Simulation summary

(110)-oriented IrO2 with a clean surface, etch step NF3(g) → F (on 1 Ir) + NF2 (on 1 Ir) (NF3 breaking its N-F bond), 1.20 nm^2 surface supercell by RPBE//r²SCAN+rVV10 (remark: not checked against measurements) → pre-reaction adsorption energy, negative for a bound state -0.21 eV
H-terminated GaN(0001) apart from the reaction site, reaction NH3(g) + CH3* → NH2* + CH4(g) (exchange with a surface group; the molecule's H atom bonds to the surface group's C atom, and the rest of the molecule stays on the surface) at a surface Sc atom next to Ga, θ(H) = 3/4, H adsorbed on a neighbouring Ga atom, in-plane cell area 1.05 nm² by rev-vdW-DF2//r²SCAN+rVV10 (remark: not checked against measurements) → adsorption energy prior to reaction, negative for binding -1.82 eV, reaction energy after desorption of the gaseous product, relative to the separated reactants -2.18 eV, reaction energy to the adsorbed product state, referenced to the separated reactants, before desorption -2.41 eV, desorption energy of the gaseous product 0.24 eV
fluorinated β-Ga2O3(010) with 11.6 F/nm², ligand transfer F* + GaCl3 → Cl* + GaFCl2, which hands Cl to a top Ga atom (originally bonded to 3 F and 2 O), 1.37 nm^2 surface supercell by rev-vdW-DF2//r²SCAN+rVV10 (remark: not checked against measurements; the surface is metastable, as it has a lower form) → pre-reaction adsorption energy, negative for a bound state -1.57 eV, reaction energy to the adsorbed products, referenced to the separated reactants, excluding desorption -1.13 eV
bare tetragonal SrTiO3(001), TiO2-ended, etch step CF3I(g) → CF3 (on 1 O and 1 Ti) + I (on 1 Ti) (CF3I breaking its C-I bond), 1.21 nm² cell by HSE06-D3(BJ)//r²SCAN+rVV10 (remark: not checked against measurements) → pre-reaction adsorption energy, negative for a bound state -0.65 eV, E(product) − E(separated reactants) -2.81 eV
H-terminated Si(110), reaction Si3H8(g) + H* → Si2H5* + SiH4(g) (exchange with a surface group; the molecule's Si atom gives one of its own H atoms to the leaving group, and takes the surface's) at a surface Si atom, periodic surface cell, 1.25 nm² by ωB97M-V//r²SCAN+rVV10 (remark: not checked against measurements) → adsorption energy prior to reaction, negative for binding -0.42 eV, reaction energy after desorption of the gaseous product, relative to the separated reactants -0.30 eV, reaction energy to the adsorbed product state, referenced to the separated reactants, before desorption -0.50 eV, desorption energy of the gaseous product 0.20 eV
Si0.5Ge0.5(100)(2×1) with two H per dimer (one on each atom), etch step (*Ge)(*GeH)(*Si)SiH + H2O(g) → (*Ge)(*GeH)SiH(OH) + *SiH (H2O breaking the Si-Si back bond), silicon atom with starting bonds of 1.49 Å to hydrogen, 2.36 Å to silicon and 2.40 and 2.45 Å to germanium, losing the 2.36 Å bond, 1.22 nm² simulation cell by HSE06-D3(BJ)//r²SCAN+rVV10 with a ωB97M-V cluster correction (remark: not checked against measurements; one random arrangement of the alloy) → pre-reaction adsorption energy (negative = favorable) -0.26 eV, E(product) − E(separated reactants) -0.23 eV
β-Si3N4(0001) surface with 6.0 NH2/nm² and 6.0 NH/nm², reaction Hf-N-H* + AlMe3 → Hf-N-AlMe2* + CH4 (next cycle's ligand exchange; following N-H* + HfCl4 → N-HfCl3* + HCl and then N-HfCl3* + NH3 → N-HfCl2(NH2)* + HCl and then N-HfCl2(NH2)* + NH3 → N-HfCl(NH2)2* + HCl and then N-HfCl(NH2)2* + NH3 → N-Hf(NH2)3* + HCl; the grafted Hf is bonded to one N and two NH2 of the surface), periodic surface cell, 1.50 nm² by r²SCAN+rVV10 (remark: not checked against measurements) → adsorption energy prior to reaction, negative for binding -1.94 eV, reaction energy after desorption of the gaseous product, relative to the separated reactants -2.34 eV, reaction energy ΔE, separated reactants → separated products, at the most favorable site found -2.49 eV, reaction energy to the adsorbed product state, referenced to the separated reactants, before desorption -2.49 eV, desorption energy of the gaseous product 0.15 eV
GaAs(110), with one OH on each top Ga and one H on each top As, etch step *Ga + *AsH2 + HF(g) → *Ga-F + AsH3(g) (HF turning AsH2 into AsH3; once the site has reacted with 1 HF), 1.35 nm^2 surface supercell by r²SCAN+rVV10 (remark: not checked against measurements; the surface is metastable, as it has a lower form) → pre-reaction adsorption energy, negative for a bound state -0.94 eV
hydroxylated monoclinic HfO2(001) with 7.6 bridging OH/nm², reaction O-Hf(NMe2)3* + H2O → O-Hf(NMe2)2(OH)* + HNMe2 (co-reactant's ligand exchange; following O-H* + Hf(NMe2)4 → O-Hf(NMe2)3* + HNMe2; the grafted Hf is bonded to two O and one OH of the surface), periodic surface cell, 1.06 nm² by ωB97M-V//r²SCAN+rVV10 (remark: not checked against measurements) → adsorption energy prior to reaction, negative for binding -1.03 eV, reaction energy after desorption of the gaseous product, relative to the separated reactants -0.31 eV, reaction energy ΔE, separated reactants → separated products, at the most favorable site found -0.93 eV, reaction energy to the adsorbed product state, referenced to the separated reactants, before desorption -1.20 eV, desorption energy of the gaseous product 0.90 eV
silanol-terminated alpha-cristobalite SiO2 (101) surface, 4.9 OH nm⁻², all single silanols, etch step (*NH)(*O)2SiF + CH3F(g) → (*O)2SiF2···*NH(CH3) (CH3F adding across the Si-N back bond; NH in place of one of the site's O neighbours), 1.63 nm^2 surface supercell by ωB97M-V//r²SCAN+rVV10 with a CCSD(T) cluster correction (remark: not checked against measurements) → pre-reaction adsorption energy, negative for a bound state -0.32 eV, E(product) − E(separated reactants) -0.52 eV
otherwise H-covered (000-1) surface of 4H-SiC, reaction SiCl4(g) → SiCl3* + Cl* (dissociative adsorption) at two neighbouring top atoms (bare C and bare C), periodic surface cell, 0.98 nm² by r²SCAN+rVV10 (remark: not checked against measurements) → adsorption energy prior to reaction, negative for binding -0.39 eV, energy of the product relative to the separated reactants -2.49 eV
bare α-MoO3(010), ligand transfer O* + COF2 → O-COF* + F*, which hands F to a top Mo atom (originally bonded to 6 O), 1.29 nm² cell by HSE06-D3(BJ)//r²SCAN+rVV10 (remark: not checked against measurements; the slab may be too thin) → pre-reaction adsorption energy, negative for a bound state -0.20 eV, E(product) − E(separated reactants) 0.44 eV, lowest reaction energy found among the sites, separated reactants to product 0.37 eV